DFT results

## iron(II) tantalate (100) [P4$_2$/mnm], 4.8 Å thick layer
GGA-PBEsol results
average nearest-neighbor distance: 1.883 angstrom
geometric slab thickness excluding atomic radii: 4.590 angstrom
shortest interatomic distance d$_{min}$: 1.845 angstrom

## TaNbRu3Co3 [P4mm]
optB88-vdW results
electronic density of states near the Fermi level (within about 0.4 eV): 1.113 states/eV per atom

## In2SiGeO7 [Cm]
GGA-PBEsol results
S-wave velocity of the polycrystalline material: 3.116 km/s
θ$_D$ from the mean sound velocity: 448.3 K

## ordered Hf$_{0.2}$Ti$_{0.8}$N [R$\bar{3}$m]
r²SCAN results
lattice parameter a: 3.045 angstrom
unit cell dimension c: 37.08 angstrom

## SiO2 [Pna21], (100) surface, 5.1 Å film
GGA-PBEsol results
E$_{vac}$ − E$_{VBM}$: 8.43 eV
measured: SiO2 (amorphous): ionisation energy 9.4 eV

## WGeSi [I4mm], (100) surface, 8.1 Å film
GGA-PBEsol results
E$_{surf}$: 2.56 J/m^2

## ZrN [P63/mmc], neutral N vacancy, 36-atom cell, Zr-rich
PET-OMat-S (machine-learned potential) results
E$_{form}$: -0.11 eV

## 3C-silicon carbide (110) [F$\bar{4}$3m], H-capped slab of thickness 10.8 Å
HSE results
electron affinity (EA): 2.98 eV

## Pd3PtGeSi3 [Pm]
LDA results
electronic density of states near the Fermi level (within about 0.4 eV): 0.264 states/eV per atom

## fcc calcium [Fm$\bar{3}$m]
GGA-PBEsol results
lattice parameter a: 5.456 angstrom
density: 1.639 g cm⁻³
average nearest-neighbor distance: 3.858 angstrom
average distance from Ca to its 12 nearest neighbors: 3.858 angstrom
measured: a = 5.582 Å (face-centered cubic, 298 K), density 1550 kg/m³ (α fcc, 298 K)

## L12 PdCu3 [Pm-3m], (111) surface, 4.2 Å film
GGA-PBE results
remark: doubtful: it includes the strain energy of another functional's geometry
E$_{surf}$: 1.31 J/m^2

## Zn$_5$CdS$_6$ [P3m1], Ga$_\text{Zn}$ center (site 3 of 5), 1/15 substitution
GGA-PBE results
lattice parameter a: 3.919 angstrom
unit cell dimension c: 19.32 angstrom
average distance from the dopant site to its 4 nearest neighbors: 2.495 angstrom
volume change per atom: 1.270 %

## ordered Mg$_{0.75}$Zn$_{0.25}$I$_2$ [P$\bar{3}$m1]
LDA results
elastic tensor component C$_{33}$: 38.94 GPa
elastic tensor component C$_{44}$: 10.67 GPa
highest phonon frequency at q = 0 for the cell used in the calculation: 275.5 1/cm
mixing energy relative to MgI$_2$ and ZnI$_2$ in the P$\bar{3}$m1 structure: 4.484 meV per atom
ν$_H$: 0.279

## Sc6Ga2CN7 [Cm], close pair
GGA-PBEsol results
remark: doubtful: it includes the strain energy of another functional's geometry
E$_{int}$ of the pair (< 0 for attraction): -0.878 eV

## Al$_2$InSb$_3$ (11$\bar{2}$0) [P3m1], 4.5 Å thick layer
PBEsol+D3 results
E$_{vac}$ − E$_{VBM}$: 4.96 eV

## alpha-germanium monotelluride (11$\bar{2}$0), 12.7 Å thick layer
LDA results
electron affinity (EA): 4.32 eV
measured: GeTe (R3m): electron affinity 4.2 eV (2e+20 carriers per cm³, from Al-Al2O3-GeTe junction, tunnelling)

## ordered Hg$_{0.25}$Zn$_{0.75}$S (010) [Cm], 7.7 Å thick layer
LAK results
E$_{vac}$ − E$_{VBM}$: 6.38 eV

## Sb2SeTe2 [Pm], sheet, 1 layer
r²SCAN results
remark: doubtful
electron affinity (EA): 4.34 eV

## Pt$_2$SnS$_6$ [C2/m]
r²SCAN+D3(BJ) results
average interlayer spacing: 5.653 angstrom

## ordered W$_{0.5}$Mo$_{0.5}$Se$_2$ [C2/m], two-dimensional crystal, 1-layer-thick film
r²SCAN+rVV10 results
directionally averaged hole effective mass (harmonic mean): 0.507 mₑ

## In$_2$GaH$_9$ [P$\bar{3}$m1]
PET-MAD-S 1.6 (machine-learned potential) results
K$_0$: 53 GPa

## ZnTe [I-4m2], Cl substituting for Te, under +1.2% of biaxial strain in the (001) plane, 25% Cl
GGA-PBE results
remark: doubtful
unit cell dimension c: 6.059 angstrom

## ordered Ga$_{0.5}$Al$_{0.5}$Sb$_{0.5}$As$_{0.5}$ [I2$_1$2$_1$2$_1$]
GGA-PBE results
mean atomic volume: 26.7 A^3/atom

## AlZnV$_2$ (110) [P4/mmm], 9.1 Å thick layer
PW91 results
E$_{vac}$ − E$_F$: 4.14 eV